Simulation summary

DFT (r2SCAN) predicts that Ag3Au7Zn2 [P2/m] has a distance between the nearest gold and zinc atoms of 2.50 Å, a distance between the nearest silver and gold atoms of 2.76 Å and a nearest-neighbour Ag–Ag distance of 2.86 Å.